Simulation summary

When the complex formed by a vacant oxygen site and a tungsten dopant on a hafnium site in baddeleyite-type HfO2 (charge 0, spin 1, on the O site with 4 Hf at a mean 2.20 Å, about C1 symmetry, nucleus: Hf with 7 O at 2.04 to 2.27 Å, 3.33 Å from the atom with the most spin) is calculated with DFT-HSE06, the integrated spin magnetization in the atom's Voronoi volume is 0.003 electrons and the d-projected spin magnetization within the atom's PAW sphere is 0.002 electrons.